trigonal Ca$_{2}$Tl$_{9}$N (P-3m1, #164); r²SCAN+rVV10; density 10.02 g/cm³; energy above competing phases 22 meV/atom; cohesive energy 2.80 eV/atom; states at Fermi level 0.41 per eV per atom
NZP-type RbTi$_{2}$(PO$_{4}$)$_{3}$; r²SCAN+rVV10; density 3.29 g/cm³; energy above competing phases -21 meV/atom; cohesive energy 5.91 eV/atom
NaLiPdS2 (Imm2); r2SCAN meta-GGA; density 3.26 g/cm³; energy above competing phases 115 meV/atom; cohesive energy 3.47 eV/atom
WNSCl (C2); r²SCAN+rVV10; density 5.79 g/cm³; energy above competing phases 380 meV/atom; cohesive energy 4.83 eV/atom
rhombohedral K$_{2}$LiAlH$_{3}$F$_{3}$ (R-3m, #166); r²SCAN+rVV10; density 2.44 g/cm³; energy above competing phases 5 meV/atom; cohesive energy 3.65 eV/atom
rhombohedral MgAl$_{2}$Te$_{3}$Se (R3m, #160); r²SCAN+rVV10; density 4.37 g/cm³; cohesive energy 3.58 eV/atom
cubic Rb$_{2}$SCl$_{6}$ (Fm-3m, #225); r²SCAN+rVV10; density 2.94 g/cm³; energy above competing phases -73 meV/atom; cohesive energy 2.68 eV/atom
rhombohedral SrIn$_{2}$P$_{2}$ (R-3m, #166); r2SCAN meta-GGA; density 4.76 g/cm³; energy above competing phases -69 meV/atom; cohesive energy 3.46 eV/atom
PdZrS2 (P3m1); r²SCAN+rVV10; density 5.64 g/cm³; cohesive energy 5.42 eV/atom
AlB (P63/mmc); r2SCAN meta-GGA; density 2.98 g/cm³; energy above competing phases 61 meV/atom; cohesive energy 4.88 eV/atom; states at Fermi level 0.19 per eV per atom
triclinic Cd(NO$_{3}$)Br (P1, #1); r²SCAN+rVV10; density 4.43 g/cm³; energy above competing phases 37 meV/atom; cohesive energy 3.39 eV/atom
orthorhombic LaRuH$_{4}$ (Ama2, #40); r²SCAN+rVV10; density 6.62 g/cm³; energy above competing phases -24 meV/atom; cohesive energy 3.94 eV/atom; states at Fermi level 0.11 per eV per atom
BaAl2TiSe6 (P1); DFT (PBE); density 4.19 g/cm³; energy above competing phases 111 meV/atom; cohesive energy 4.13 eV/atom
trigonal LiScTeSe (P3m1, #156); r²SCAN+rVV10; density 4.25 g/cm³; energy above competing phases 64 meV/atom; cohesive energy 4.31 eV/atom
orthorhombic Ba$_{2}$AcAu$_{3}$Si$_{3}$ (Amm2, #38); r²SCAN+rVV10; density 8.31 g/cm³; energy above competing phases 51 meV/atom; cohesive energy 4.51 eV/atom; states at Fermi level 0.55 per eV per atom
monoclinic La$_{4}$GeI$_{5}$ (C2/m, #12); DFT (PBEsol); density 5.66 g/cm³; states at Fermi level 0.49 per eV per atom
tetragonal LiInTe$_{2}$ (I4$_{1}$/amd, #141); r²SCAN+rVV10; density 5.75 g/cm³; cohesive energy 2.95 eV/atom; states at Fermi level 0.217 per eV per atom; vs experiment: LiInTe2 (tetragonal, I-42d): density = 4.87 g/cm³
cubic Li$_{2}$AgSi (F-43m, #216); r²SCAN+rVV10; density 4.39 g/cm³; energy above competing phases 21 meV/atom; cohesive energy 3.05 eV/atom; states at Fermi level 0.26 per eV per atom
rhombohedral KIO$_{3}$ (R3c, #161); r²SCAN+rVV10; density 4.16 g/cm³; energy above competing phases -97 meV/atom; cohesive energy 3.23 eV/atom; vs experiment: KIO3 (P1): density = 3.9 g/cm³ (293 to 298 K)
orthorhombic Hg$_{3}$Ga$_{2}$Te$_{5}$Cl$_{2}$ (Amm2, #38); vdW-DF-cx; density 6.34 g/cm³
CaPO3F (Cc); r2SCAN meta-GGA; density 3.20 g/cm³; cohesive energy 5.52 eV/atom
orthorhombic ordered Na$_{0.5}$Li$_{1.5}$S (Pmc2$_{1}$, #26); r²SCAN+rVV10; density 1.89 g/cm³; energy above competing phases 42 meV/atom; cohesive energy 3.44 eV/atom
hexagonal Cs$_{2}$Pd$_{3}$Bi$_{3}$ (P-6m2, #187), treated as non-magnetic; r²SCAN+rVV10; density 7.47 g/cm³; cohesive energy 3.18 eV/atom; states at Fermi level 0.492 per eV per atom
tetragonal LiCd$_{2}$AsI$_{2}$ (I-4m2, #119); r²SCAN+rVV10; density 4.74 g/cm³; energy above competing phases 26 meV/atom; cohesive energy 2.38 eV/atom
delafossite CuInO$_{2}$; r2SCAN meta-GGA; density 6.39 g/cm³; energy above competing phases 18 meV/atom; cohesive energy 4.32 eV/atom
orthorhombic Li$_{2}$UO$_{4}$ (Pbam, #55); r2SCAN meta-GGA; density 6.43 g/cm³; energy above competing phases 20 meV/atom; cohesive energy 5.75 eV/atom
orthorhombic ordered Zr$_{0.25}$Ti$_{0.75}$H (Cmmm, #65); r2SCAN meta-GGA; density 4.62 g/cm³; energy above competing phases 48 meV/atom; cohesive energy 4.05 eV/atom; states at Fermi level 0.40 per eV per atom
RuSb (P6/mmm); r2SCAN meta-GGA; density 9.53 g/cm³; energy above competing phases 257 meV/atom; cohesive energy 4.38 eV/atom; states at Fermi level 0.78 per eV per atom
trigonal Na$_{3}$Sc(BO$_{3}$)$_{2}$ (P312, #149); r2SCAN meta-GGA; density 2.73 g/cm³; cohesive energy 5.65 eV/atom
PbThSe (Cmcm); r2SCAN meta-GGA; density 10.08 g/cm³; energy above competing phases 150 meV/atom; cohesive energy 4.88 eV/atom; states at Fermi level 0.24 per eV per atom
cubic Ti$_{3}$AlH (Pm-3m, #221); r2SCAN meta-GGA; density 4.23 g/cm³; energy above competing phases -15 meV/atom; states at Fermi level 0.80 per eV per atom
trigonal TlIn$_{2}$Bi$_{2}$ (P-3m1, #164); r²SCAN+rVV10; density 8.53 g/cm³; cohesive energy 2.55 eV/atom; states at Fermi level 0.331 per eV per atom